DFT (r2SCAN) run on GaHf₂N (P6₃/mmc, no. 194), v_N⁰ center, N-rich conditions finished: E_f = 4.60 eV
r2SCAN+rVV10 run on Sn₂Al₃LaCa₂O₁₂ (I4₁/acd, no. 142), v_O⁰ center, O-rich conditions finished: E_f = 5.67 eV
DFT (r2SCAN) run on Ru₂RbO₆ (P6₃/mcm, no. 193), v_O⁰ center, O-rich conditions finished: E_f = 1.08 eV
r2SCAN+U run on IrNiNa₂O₆ (R3, no. 146), v_O⁰ center, O-rich conditions finished: E_f = 1.45 eV
DFT (r2SCAN) run on AlSc₄N₃ (P6₃/mmc, no. 194), v_Al⁰ center, Al-rich conditions finished: E_f = 2.08 eV
DFT (r2SCAN) run on Zn₂As₂O₇ (P2₁/c, no. 14), v_O⁰ center, O-rich conditions finished: E_f = 2.14 eV
r2SCAN+U run on Ba3Fe2O7 (I4/mmm), neutral O vacancy, O-rich finished: E_f = 0.42 eV
DFT (r2SCAN) run on Au₂CuTi₃ (P4/nmm, no. 129), v_Cu⁰ center, Cu-rich conditions finished: E_f = 1.19 eV
DFT (r2SCAN) run on LiSr2BiSe (P4/nmm), neutral Se vacancy, Se-rich finished: E_f = 5.09 eV
DFT (r2SCAN) run on Pb3BiRu4O14 (C2), neutral O vacancy, O-rich finished: E_f = -0.98 eV
DFT (r2SCAN) run on MnScHf3N5 (P3m1), neutral N vacancy, N-rich finished: E_f = 3.00 eV
DFT (r2SCAN) run on Ti2Pd5 (C2/c), neutral Ti vacancy, Ti-rich finished: E_f = 2.68 eV
r2SCAN+U run on Ti₈BaNa₆O₂₀ (R3̄, no. 148), v_O⁰ center, O-rich conditions finished: E_f = 5.60 eV
DFT (r2SCAN) run on Hf7AgGa2 (P4/mmm), neutral Ga vacancy, Ga-rich finished: E_f = 3.68 eV
r2SCAN+U run on MnLaSbO₆ (P312, no. 149), v_O⁰ center, O-rich conditions finished: E_f = 3.61 eV
DFT (r2SCAN) run on Mo₂GeC (P6₃/mmc, no. 194), v_Ge⁰ center, Ge-rich conditions finished: E_f = 0.98 eV
hybrid DFT (HSE06) run on InSiAsO₆ (P3̄1c, no. 163), v_O⁰ center, O-rich conditions finished: E_f = 4.40 eV
DFT (r2SCAN) run on Al₂AsP (P4̄m2, no. 115), v_Al⁰ center, Al-rich conditions finished: E_f = 4.96 eV
r2SCAN+rVV10 run on Lu2CdSe4 (Pnma), neutral Se vacancy, Se-rich finished: E_f = 3.37 eV
DFT (r2SCAN) run on Al₂Zn₃Zr (P4/mmm, no. 123), v_Zn⁰ center, Zn-rich conditions finished: E_f = 0.64 eV
DFT (r2SCAN) run on TaZrRa₂O₆ (P6₃/mmc, no. 194), v_O⁰ center, O-rich conditions finished: E_f = 6.34 eV
DFT (r2SCAN) run on W₃TaCu₄O₁₆ (P1, no. 1), v_O⁰ center, O-rich conditions finished: E_f = 0.61 eV
DFT (r2SCAN) run on cubic double perovskite TaAlSr₂O₆, v_Ta⁰ center, Ta-rich conditions finished: E_f = 17.48 eV
r2SCAN+U run on NbNiBa₂O₆ (P6₃mc, no. 186), v_O⁰ center, O-rich conditions finished: E_f = 0.98 eV